{"formula": "GaInO4Zn", "sg": "P2/m", "case": "substitutional Ag on the Ga site (Ag_Ga), ordered-cation model, N↑ − N↓ equivalent to 0 μB at q = 0 and 1 μB at q = -1", "xc": "HSE06 + one-dimensional multiphonon theory", "remark": "other routes probably dominate; such values missed their lab check badly, and real capture can be far faster", "direct multiphonon-emission cross section for valence-band hole capture at 300 K, q = -1 [cm²]": 4.2e-18, "direct multiphonon-emission cross section for valence-band hole capture at 150 K, q = -1 [cm²]": 4.3e-18, "direct multiphonon-emission cross section for valence-band hole capture at 450 K, q = -1 [cm²]": 5.3e-18, "direct multiphonon rate coefficient for hole capture at T = 300 K into the defect with initial charge q = -1 [cm³/s]": 3.4e-11, "E_a(σ_p) near 300 K, q = -1 before capture [eV]": 0.01}
{"formula": "c-Si", "case": "substitutional Au (Au_Si), net magnetization 1 μB (q = 0), 0 μB (q = -1)", "xc": "HISS + one-dimensional multiphonon theory with HSE06 coupling", "remark": "the spin is unsure; a lower electronic state was found; from an extrapolated curve; such values missed their lab check badly, and real capture can be far faster", "electron capture cross-section σ_n at 300 K via direct multiphonon emission, defect charge q = 0 before capture [cm²]": 3.4e-23}
{"formula": "4H-SiC", "sg": "P63mc", "case": "Pt on Si's site, on the hexagonal site of Si, net spin 1 μB at charge +1 and 2 μB at charge 0", "xc": "HISS + one-dimensional multiphonon theory with HSE06 coupling", "remark": "the spin is unsure; from an extrapolated curve; other routes probably dominate; such values missed their lab check badly, and real capture can be far faster", "direct multiphonon-emission cross section for valence-band hole capture at 300 K, q = 0 [cm²]": 7.5e-20}
{"formula": "m-O2Zr", "case": "substitutional Hg on the Zr site (Hg_Zr), net magnetization 1 μB (q = -3), 0 μB (q = -4)", "xc": "DD-r²SCAN + one-dimensional multiphonon theory with HSE06 coupling", "remark": "one charge is never the lowest (negative U); it has rearranged away from the named sites; other routes probably dominate; the repulsion is overstated; such values missed their lab check badly, and real capture can be far faster", "electron capture cross-section σ_n at 300 K via direct multiphonon emission, defect charge q = -3 before capture [cm²]": 3.7e-22}
{"formula": "β-N4Si3", "sg": "P6_3/m", "case": "C interstitial defect (C_i), net magnetization 0 μB (q = +2), 1 μB (q = +1)", "xc": "HISS + one-dimensional multiphonon theory with HSE06 coupling", "remark": "such values missed their lab check badly, and real capture can be far faster", "direct multiphonon-emission cross section for valence-band hole capture at 300 K, q = +1 [cm²]": 8.3e-19}
{"formula": "monoclinic HfO2", "case": "substitutional Na on the Hf site (Na_Hf), net magnetization 0 μB (q = -1), 1 μB (q = -2)", "xc": "DD-r²SCAN + one-dimensional multiphonon theory with HSE06 coupling", "remark": "one charge is never the lowest (negative U); the carrier changes its orbital on the way; one vibration describes it poorly; the host also self-traps holes; from an extrapolated curve; other routes probably dominate; such values missed their lab check badly, and real capture can be far faster", "direct multiphonon-emission cross section for valence-band hole capture at 300 K, q = -2 [cm²]": 4.3e-23}
{"formula": "ordered Hf0.5Zr0.5O2", "sg": "Pc", "case": "substitutional Pt on the Hf site (Pt_Hf), spin state with total moment 0 μB for defect charge -2 and 1 μB for defect charge -3, metastable form of the defect at charge -2", "xc": "r²SCAN + one-dimensional multiphonon theory with HSE06 coupling", "remark": "it has rearranged away from the named sites; one charge is never the lowest (negative U); the carrier changes its orbital on the way; from an extrapolated curve; other routes probably dominate; such values missed their lab check badly, and real capture can be far faster", "electron capture cross-section σ_n at 300 K via direct multiphonon emission, defect charge q = -2 before capture [cm²]": 8.5e-20}
{"formula": "alpha-Al2O3", "sg": "R-3c", "case": "Ca on Al's site, net spin 1 μB at charge 0 and 0 μB at charge -1", "xc": "r²SCAN + one-dimensional multiphonon theory with HSE06 coupling", "remark": "from an extrapolated curve; near or past the s-wave limit, so it only shows fast capture; such values missed their lab check badly, and real capture can be far faster", "direct multiphonon-emission cross section for valence-band hole capture at 300 K, q = -1 [cm²]": 6.6e-14}